First-principles data

Crystal & Space group & Case & Theory & Remark & Result & measured \\
\hline
Co₃IrN & Pm3̄m & - & optB88-vdW & - & computed band gap 0.00 eV & - \\
Ba₂Cu₂Cd₂Te₅ & P1 & P1 configuration, 59% heteroatomic pairs & HISS & doubtful: it includes the strain energy of another functional's geometry & energy difference ΔE with respect to the C2/m ordered configuration 25.08 meV per atom & - \\
Ca₂N & R3̄m & - & optB88-vdW & - & electronic density of states near the Fermi level (within about 0.2 eV) 0.302 states/eV per atom; ⟨v_F⟩ 4.583 10⁵ m/s & - \\
Al₄N₂AsSb & P3m1 & - & WC & doubtful: it includes the strain energy of another functional's geometry & formation energy from the elements -0.52 eV/atom & - \\
Hf2S3 & C2/m & - & DFT-PBEsol & - & computed band gap 0.00 eV & - \\
Sn4SiCGe4 & P1 & -1% biaxial strain in the (001) plane & DFT-PBEsol & - & energy difference ΔE with respect to the unstrained lattice 2.130 meV per atom; avg. in-plane stress (+ = tension) -1.334 GPa & - \\
TaW₄Cr₄ & I4/mmm & - & DFT-r2SCAN & - & density 14.60 g cm⁻³; mean nearest-neighbour distance 2.599 Å; cell length a 9.151 Å; c-axis lattice parameter 3.054 Å; average of the 8 shortest interatomic distances from the Cr site 2.617 Å & - \\
CsMnBr₃ & Pm3̄m & - & GAM & - & largest atomic spin magnetic moment 4.489 Bohr magnetons & CsMnBr3 (CsNiCl3 type, P63/mmc): ordered moment = 3.5 μB (for Mn, 4.5 K) \\